harmonic transition-state theory on optB88-vdW//rev-vdW-DF2 predicts that *AlH(CH3)2 decomposition to *AlH(CH3) + *CH3 over the Al-terminated (110) facet of Al3Ta already covered by 7.2 Br adatoms per nm² (A = 1.4 nm²) (remark: the same calculation in rev-vdW-DF2 missed its lab check on clean surfaces' barriers; the layer has a lower arrangement that the search missed; the surface itself rearranges; counts from the reactant's rearranged layer; the top may be too high, as its layer is in a higher form than the reactant's; may include a further rebuilding of the surface; any barrier to entering the layer is left out) has a log10 of the unblocked reaction probability per gas-surface encounter at 300 °C (no blocking by the layer) of -2.7.
harmonic transition-state theory on r2SCAN+rVV10//rev-vdW-DF2 predicts that the reaction Mo((CH3)3CN)2(N(CH3)2)2* → Mo((CH3)3CN)2(CH3NCH2)(N(CH3)2)* + H* on Mo(110) precovered with 4.6 CO per nm² (A = 1.75 nm²) (remark: the same calculation in rev-vdW-DF2 missed its lab check on clean surfaces' barriers; any barrier to entering the layer is left out; may be too fast, as any rise to the separated fragments isn't counted) has a log10 of the unblocked reaction probability per gas-surface encounter at 300 °C (no blocking by the layer) of 0.0.
harmonic transition-state theory on r2SCAN+rVV10//rev-vdW-DF2 gives the conversion of surface-bound HCOOH to surface-bound COOH and one H adatom on Ir(111) with acac preadsorbed at an areal density of 1.9 nm⁻² (1.61 nm² cell, acac: acetylacetonate) (remark: the same calculation in rev-vdW-DF2 missed its lab check on clean surfaces' barriers; any barrier to entering the layer is left out) a log10 of the unblocked reaction probability per gas-surface encounter at 300 °C (no blocking by the layer) of -0.4.
harmonic transition-state theory on RPBE//rev-vdW-DF2 predicts that the reaction N2* → 2 N* on Ru(10-15) precovered with 8.9 NH per nm² (1.35 nm² cell) (remark: the barrier may be too high, as the path starts above the reactants' lowest state) has a log10 of the unblocked reaction probability per gas-surface encounter at 300 °C (no blocking by the layer) of -21.3.
harmonic transition-state theory on RPBE//rev-vdW-DF2 gives the reaction SiH3N(CH3)2* → SiH2N(CH3)2* + H* on Si-terminated NbSi2(10-12) precovered with 16.3 F per nm² (1.53 nm² cell) (remark: the layer has a lower arrangement that the search missed; the surface itself rearranges; the layer rearranges into a higher form than its reference, and a lower one may exist; may include a further rebuilding of the surface; may be too fast, as any rise to the separated fragments isn't counted) a log10 of the unblocked reaction probability per gas-surface encounter at 300 °C (no blocking by the layer) of -17.0.
harmonic transition-state theory on optB88-vdW//rev-vdW-DF2 gives the reaction Ni(CH2CHCH2)(Cp)* → Ni(CH2CHCH)(Cp)* + H* on Ni-terminated δ-Ni2Si(100) (axes b < a < c) precovered with 2.9 N(CH3)2 per nm² (A = 1.05 nm²) (remark: the same calculation in rev-vdW-DF2 missed its lab check on clean surfaces' barriers; the surface itself rearranges; the layer rearranges into a higher form than its reference, and a lower one may exist; may be too fast, as any rise to the separated fragments isn't counted) a log10 of the unblocked reaction probability per gas-surface encounter at 300 °C (no blocking by the layer) of -1.7.
harmonic transition-state theory on r2SCAN+rVV10//rev-vdW-DF2 predicts that the reaction Rh(C2H4)2(Cp)* → Rh(cyclo[CCHCHCHCH])(C2H4)2* + H* on Rh(211) precovered with 1.7 (Cp) per nm² (1.78 nm² cell) (remark: the same calculation in rev-vdW-DF2 missed its lab check on clean surfaces' barriers; the layer rearranges into a higher form than its reference, and a lower one may exist; the search may have missed a lower arrangement of the layer; the slab's lower magnetic state isn't used; may be too fast, as any rise to the separated fragments isn't counted) has a log10 of the unblocked reaction probability per gas-surface encounter at 300 °C (no blocking by the layer) of 0.0.
harmonic transition-state theory on rev-vdW-DF2 predicts that the reaction SiH3N(CH3)2* → N(CH3)2* + SiH3* on Si-terminated TaSi2(10-12) precovered with 3.9 N(CH3)2 per nm² (A = 1.53 nm²) (remark: this method missed its lab check on clean surfaces' barriers; the barrier may be far too high, as the path may not begin at the reactant's lowest pose; the layer rearranges into a higher form than its reference, and a lower one may exist; a lower path, on which other bonds change too, may exist; may be too fast, as any rise to the separated fragments isn't counted) has a log10 of the unblocked reaction probability per gas-surface encounter at 300 °C (no blocking by the layer) of -12.8.